Simulation summary

tetragonal NbTiO4 (space group #119), (100) facet, d_slab = 5.9 Å by PBE -> electronic DOS in a window of about ±0.2 eV centered on the Fermi energy 0.339 states/eV per atom, electron spin polarization in an energy window around EF 24.82 %, maximum spin magnetic moment on a single atom 0.240 μB